[r²SCAN+rVV10] GeH3Cl (space group Cmc21, #36), (110)-oriented surface: specific surface energy = 0.10 J/m2
[r2SCAN] nickel vanadium oxide Ni3V2O8 (space group Cmce, #64), (131)-oriented surface: specific surface energy = 1.11 J/m2
[r²SCAN+rVV10] ZrRhCu2 (space group I4/mmm), (114) surface: specific surface energy = 2.33 J/m2
[r²SCAN+rVV10] sodium lead sulfide NaPb4S5 (space group Immm, #71), (103)-oriented surface: specific surface energy = 0.45 J/m2
[r2SCAN] Co3Pd8 intermetallic (space group C2/m, #12), (112)-oriented surface: specific surface energy = 1.68 J/m2
[r2SCAN] titanium niobium boride TiNbB2 (space group Amm2, #38), (001)-oriented surface: specific surface energy = 2.73 J/m2
[r²SCAN+rVV10] Sc4TeS2 (space group R-3m, #166), (01-15)-oriented surface: specific surface energy = 0.83 J/m2
[r2SCAN] rubidium oxide RbO3 (space group P21/c, #14), (001)-oriented surface (remark: may be polar): specific surface energy = 0.09 J/m2
[r2SCAN] barium scandium oxide Ba2Sc2O5 (space group Pbam, #55), (210)-oriented surface: specific surface energy = 0.95 J/m2
[r2SCAN] ZnTiNb2O8 (space group P2), (010) surface (remark: may be polar): specific surface energy = 1.24 J/m2
[r2SCAN] Zr3ON (space group C2/m), (11-1) surface: specific surface energy = 1.97 J/m2
[r²SCAN+rVV10] α-Mg2V2O7, (10-1)-oriented surface: specific surface energy = 0.86 J/m2